Within HSE06, neutral B$_{i}$ in MoHf$_{2}$Ti$_{2}$C$_{5}$ (R$\bar{3}$m, #166) (40-atom simulation cell, with respect to the elemental phases) (remark: doubtful: it includes the strain energy of another functional's geometry) is found to have a defect formation energy of 2.32 eV.

A (11$\bar{2}$0)-oriented surface of PdIr$_{2}$Fe (R$\bar{3}$m, #166) (thickness t = 8.1 Å) was studied in HSE06, where its DOS within ~0.2 eV of E$_{F}$ equals 0.643 states/eV per atom, its electron spin polarization in an energy window around E$_{F}$ equals 1.70 % and its largest atomic spin magnetic moment equals 3.508 μB.